Calculated properties

We ran PBEsol on GaAlN2 in P3m1 and found that its volume is 10.9 Å³ per atom.

When TaTiAl6 in Cmmm is calculated with PBEsol, the volume is 15.6 Å³ per atom.